First-principles data

Q: What does PBE0-D3(BJ) give for gaseous ZrCl4(SMe2)?
A: The molecular dipole is 5.35 D, the highest occupied molecular orbital (HOMO) energy is -7.97 eV, the computed HOMO–LUMO gap is 5.62 eV, the zero-point energy (ZPE) is 217.1 kJ mol⁻¹, the standard entropy S° at 298 K is 495 J/(mol K) and the harmonic IR peak position of the most intense band is 400 cm-1.

Task: estimate the DD-RSH-CAM result for a vanadium-for-Si substitution in alpha-quartz O2Si in P3221.
Answer: nearest-neighbour distance dNN of V (neighbour: O), charge -2 1.98 angstrom and magnitude of the V displacement from its lattice site for defect charge -2 0.23 angstrom

Task: estimate the ωB97M-V/SMD//B3LYP-D4 with no outer waters result for the aqueous conversion of [Ga(OH)2(H2O)4]⁺ (octahedral, singlet) to [Ga(OH)2(H2O)2]⁺ (tetrahedral, singlet) (balanced by liquid water) (remark: not checked against measurements).
Answer: standard ΔG at 25 °C 13.0 kJ mol⁻¹

Task: estimate the r²SCAN+rVV10 result for polar orthorhombic (Pca21) ZrO2 with Sc on 6.25% of the cation sites and Ta on 6.25% of the cation sites (stress-free, one quasi-random Zr28Sc2Ta2O64 cell, single domain, axis 1 the long one and 3 along the polarization as counted from fluorite) (remark: not checked against measurements).
Answer: piezoelectric stress constant e33 -1.64 C/m², piezoelectric stress constant e31 -1.82 C/m², piezoelectric stress constant e32 -1.89 C/m², piezoelectric stress constant e15 -0.28 C/m² and piezoelectric stress constant e24 0.73 C/m²

Task: estimate the PBE0-D3(BJ) result for gaseous SnCl3(OAc).
Answer: molecular dipole 4.28 D, highest occupied molecular orbital (HOMO) energy -9.14 eV, computed HOMO–LUMO gap 6.51 eV, zero-point energy (ZPE) 145.2 kJ mol⁻¹, standard entropy S° at 298 K 448 J/(mol K) and harmonic IR peak position of the most intense band 1484 cm-1

Q: What does r²SCAN with HSE06 band edges give for interstitial Na in w-InN (with chemical potentials relative to the elements of -0.84 eV for Na) (remark: an unsure finite-size correction; a lower state may be missing; not checked against measurements)?
A: The defect formation energy of the +1 charge state for EF at the valence band edge is 0.63 eV and the formation energy with the Fermi level at midgap is 0.97 eV.

Q: What does PBE0-D3(BJ) give for gaseous Zr(MeCp)(NH2)3?
A: The molecular dipole is 0.46 D, the highest occupied molecular orbital (HOMO) energy is -6.51 eV, the computed HOMO–LUMO gap is 6.21 eV, the zero-point energy (ZPE) is 488.4 kJ mol⁻¹, the standard entropy S° at 298 K is 482 J/(mol K) and the harmonic IR peak position of the most intense band is 612 cm-1.

Task: estimate the r2SCAN meta-GGA result for an In atom (bonded to 6 O; 2.95 Å from the defect) at interstitial H (charge -1; as a hydroxyl; nearest metals Zn at 2.4 Å, In at 2.6 Å, In at 2.6 Å, In at 3.0 Å and In at 3.0 Å) in amorphous indium gallium zinc oxide with an atomic ratio of In:Ga:Zn = 4:2:3 (remark: such values missed their lab check, which had only other elements; a learned potential made the glass; it may ionize in a larger cell; metals trap two of the electrons, and in HSE06 such forms are almost never as stable as charge +1; includes a lasting rearrangement of the glass; the sign means little, as η is near 1).
Answer: ¹¹⁵In quadrupolar coupling constant C_Q 64 MHz and quadrupolar asymmetry parameter ηQ 0.98